First-principles data

## trigonal Cd6S3Te2Se (P31m, trigonal)
PET-OMat-S+D3(BJ) (machine-learned potential) results
formation energy: -0.5 eV/atom

## SrCaPCl (P4/mmm)
rSCAN results
remark: doubtful: it includes the strain energy of another functional's geometry
formation energy: -1.8 eV/atom

## triclinic Ga5AlIn2O12 (P1, triclinic)
DFT (PBEsol) results
remark: doubtful: it includes the strain energy of another functional's geometry
formation energy: -1.9 eV/atom

## GeSi3C3Sn (Pmm2)
DFT (PBEsol) results
formation energy: 0.2 eV/atom

## monoclinic Pt2HfSe3S2Te (Cm, monoclinic)
PET-OMAD-S (machine-learned potential) results
remark: doubtful: it includes the strain energy of another functional's geometry
formation energy: -0.6 eV/atom

## cubic EuBa3O4 (Pm-3m, cubic)
DFT (PBE) results
formation energy: -2.5 eV/atom

## rhombohedral Zn2Cd3S3Se2 (R3m, rhombohedral)
DFT (r2SCAN) results
formation energy: -0.8 eV/atom

## Cd3Hg3S3TeSe2 (P31m)
DFT (PBEsol) results
formation energy: -0.3 eV/atom

## orthorhombic Ni2GeSi (Pmn2_1, orthorhombic)
DFT (PBE) results
formation energy: -0.4 eV/atom

## TiZrCN (P4/mmm)
DFT (PBEsol) results
formation energy: -1.4 eV/atom

## tetragonal AlZr2N3 (I4/mmm, tetragonal)
PET-OMat-S (machine-learned potential) results
formation energy: -1.5 eV/atom

## TaSiAs (P4/nmm)
PET-OMat-S (machine-learned potential) results
formation energy: -0.5 eV/atom

## rhombohedral ZnMgSe2 (R3m, rhombohedral)
MACE-MPA-0 (machine-learned potential) results
formation energy: -1.0 eV/atom

## trigonal Co8NbTa2Ti (P3m1, trigonal)
DFT (PBEsol) results
formation energy: -0.3 eV/atom

## Sn2PbS3 (P-3m1)
DFT (PBEsol) results
remark: doubtful: it includes the strain energy of another functional's geometry
formation energy: -0.6 eV/atom

## trigonal Sn3S4Te2 (P3m1, trigonal)
PBE+D3 results
formation energy: -0.3 eV/atom

## Cu3MgCd2P4 (P-42m)
SevenNet-0 (machine-learned potential) results
formation energy: -0.1 eV/atom

## Ca4TeSe3 (Pm-3m)
DFT (LDA) results
formation energy: -2.0 eV/atom

## In3AlGaAs5 (Cm)
DFT (PBEsol) results
formation energy: -0.3 eV/atom

## monoclinic WTi2Si6 (C2/m, monoclinic)
PW91 results
remark: doubtful: it includes the strain energy of another functional's geometry
formation energy: -0.3 eV/atom

## hexagonal ThNa2F6 (P-62m, hexagonal)
r2SCAN+D4 results
remark: doubtful: it includes the strain energy of another functional's geometry
formation energy: -3.9 eV/atom

## monoclinic Al3GaB2N6 (Cm, monoclinic)
DFT (PBEsol) results
remark: doubtful: it includes the strain energy of another functional's geometry
formation energy: -1.1 eV/atom

## monoclinic VNbTa2O10 (Pm, monoclinic)
DFT (PBE) results
formation energy: -2.6 eV/atom

## monoclinic Ni3Pd2Ir3Si4 (Pm, monoclinic)
DFT (r2SCAN) results
remark: doubtful: it includes the strain energy of another functional's geometry
formation energy: -0.5 eV/atom

## rhombohedral GaInAsSb (R3m, rhombohedral)
DFT (PBE) results
formation energy: -0.2 eV/atom

## spinel In2ZnO4
DFT (PBEsol) results
formation energy: -1.6 eV/atom

## rock salt ScN (Fm-3m, cubic)
PW91 results
remark: doubtful: it includes the strain energy of another functional's geometry
formation energy: -2.2 eV/atom
experiment: formation enthalpy = -284.5 kJ/mol (single crystal, 298 K)

## Al6Te3SeS2, two-dimensional structure
MACE-MPA-0 (machine-learned potential) results
formation energy: -0.6 eV/atom

## tetragonal CuLaSrBO5 (P4bm, tetragonal)
DFT (PBEsol) results
formation energy: -2.6 eV/atom

## monoclinic ZnGeCl6 (C2, monoclinic)
rev-vdW-DF2 results
formation energy: -1.0 eV/atom

## rhombohedral Ti2NP (R-3m, rhombohedral)
DFT (LDA) results
remark: doubtful: it includes the strain energy of another functional's geometry
formation energy: -1.6 eV/atom

## triclinic SnGeSi2O8 (P1, triclinic)
SevenNet-0 (machine-learned potential) results
formation energy: -2.2 eV/atom